DFT results

Calculations on cyclo[C(CHCH)CCCHCH]* + * → cyclo[C(CHC)CCCHCH]* + H* over Ru(10-15) with optB88-vdW//rev-vdW-DF2 (remark: not checked against measurements) yield a reaction energy (each species adsorbed separately) of -0.22 eV.
Calculations on CHNH* → CNH* + H* on N/Ti-terminated TiN(100) with RPBE//rev-vdW-DF2 (remark: not checked against measurements) yield a reaction energy (each species adsorbed separately) of 1.32 eV.
With r2SCAN+rVV10//rev-vdW-DF2, we obtain for bond cleavage in Ta(NH3)Br2* yielding Ta(NH2)Br2* + H* on ε-TaN(10-11) terminated by N atoms (remark: this method puts whole depositions too far uphill) a reaction energy (each species adsorbed separately) of -1.41 eV.
Calculations on the reaction Al(C2H5)2* → Al(C2H5)* + C2H5* on Al/Ir-terminated IrAl(110) with rev-vdW-DF2 (remark: this method puts whole depositions too far uphill) yield a reaction energy (each species adsorbed separately) of -0.37 eV.
With r2SCAN+rVV10//rev-vdW-DF2, we obtain for the surface reaction SiH(CH3)2_ads → Si(CH3)2_ads + H_ads on single-crystal Mo(110) (remark: not checked against measurements) a reaction energy (each species adsorbed separately) of -0.16 eV.
Calculations on the reaction O-H* + MoO2Cl2 → O-MoOCl2(OH)* on 4H-SiC(0001) slab with every top-layer silicon atom terminated by one OH group (surface cell area 0.98 nm²) with ωB97M-V//r2SCAN+rVV10 (remark: not checked against measurements; on the hexagonally stacked one of this polytype's two terraces) yield a reaction energy (from the separated reactants to the adsorbed products) of -0.01 eV.
With optB88-vdW//r2SCAN+rVV10, we obtain for the reaction AlCl3 → AlCl2* + Cl* at a full inhibitor layer of butanethiol (bound by BuSH → C4H9* + S* + ½ H2; 2.7 per nm²) on bare W(110) surface (surface cell area 1.48 nm²) (remark: not checked against measurements; the inhibitors move aside, over an unknown barrier) a reaction energy (from the separated reactants to the adsorbed products) of -1.92 eV.
With rev-vdW-DF2//r2SCAN+rVV10, we obtain for the reaction [C8H11O2Si]* + Ru(tmm)(CO)3 → [C8H11O2Si]Ru(tmm)(CO)2* + CO (Ru(tmm)(CO)3 = tricarbonyl(trimethylenemethane)ruthenium) at a full inhibitor layer of trimethoxy(phenyl)silane (bound by SiPh(OMe)3 + H* → SiC8H11O2* + CH4O; 2.1 per nm²), less one molecule per cell, on amorphous SiO2 with 4.1 OH per 100 Å² of surface (surface cell area 1.45 nm²) (remark: not checked against measurements; one patch of a glass that a learned potential made; the reference layer relaxed to a lower form; the slab has a lower form) a reaction energy (from the separated reactants to the adsorbed products) of 1.42 eV.
With rev-vdW-DF2, we obtain for splitting of chemisorbed C2H5 into adsorbed CH3CH and a hydrogen adatom on Al-terminated Al3Ti(110) (remark: not checked against measurements) a reaction energy (each species adsorbed separately) of 0.23 eV.
With RPBE//rev-vdW-DF2, we obtain for surface decomposition of CH2NH2* to CHNH2* + H* on the Si termination of tetragonal-phase MoSi2(112) (remark: not checked against measurements; the surface itself rearranges) a reaction energy (each species adsorbed separately) of 0.39 eV.
Calculations on the elementary step SiFI3* + * → SiI3* + F* on C54-TiSi2(111) with Si termination with r2SCAN+rVV10//rev-vdW-DF2 (remark: not checked against measurements) yield a reaction energy (each species adsorbed separately) of -0.60 eV.
Calculations on the CH3C(O)CHO + O → CH3C(O)CO + OH reaction with all species adsorbed on Cu(111) with RPBE//rev-vdW-DF2 (remark: not checked against measurements) yield a reaction energy (each species adsorbed separately) of -0.23 eV.
Calculations on the reaction OH* + MeSO3H → O3SMe* + H2O (surface group's replacement) on hydroxylated bixbyite In2O3(111), with 3.4 bridging OH per nm² (1.78 nm² cell) with ωB97M-V//r2SCAN+rVV10 (remark: not checked against measurements; the product isn't quite the equation's) yield a reaction energy (from the separated reactants to the separated products) of -1.63 eV, a reaction energy (from the separated reactants to the adsorbed products, before desorption) of -2.63 eV and a desorption energy of the gaseous product of 1.00 eV.
With r2SCAN+rVV10//rev-vdW-DF2, we obtain for the reaction SiHOC(CH3)(CHC(CH3)(O))* → SiOC(CH3)(CHC(CH3)(O))* + H* on Si-terminated CoSi2(111) (remark: not checked against measurements) a reaction energy (each species adsorbed separately) of 0.17 eV.
Calculations on the reaction Ta(N(CH3)2)* → Ta(CH3NCH2)* + H* on Si-terminated TaSi2(10-12) with rev-vdW-DF2 (remark: this method puts whole depositions too far uphill) yield a reaction energy (each species adsorbed separately) of 0.11 eV.
Calculations on the reaction butanal → C4H7O* + H* (as an enolate) on amorphous WO3 with 4.1 OH per nm² (a model of tungsten's native oxide) (1.46 nm² cell) with HSE06-D3(BJ)//r2SCAN+rVV10 (remark: not checked against measurements; one patch of a glass that a learned potential made) yield a reaction energy (from the separated reactants to the adsorbed products) of -0.22 eV.